Computed values

Within PBEsol ΔSCF on r2SCAN+rVV10 geometries, a surface Ir atom (bonded to 9 Ir, and to Br of the adsorbate; level with the adsorbate-free surface's top heavy atom; one of 3 alike) beside reacted HBr (split into Br (on Ir) and H (on Ir)) on clean (111) surface of iridium (surface coverage 0.98 nm⁻²) (remark: other products may be lower) is found to have an Ir 4f7/2 binding energy (referenced to the Fermi level, calibrated to one measured line) of 60.46 eV and an iridium 4f7/2 core-electron binding energy shift (ΔCEBE) from the same level in the substrate of -0.34 eV.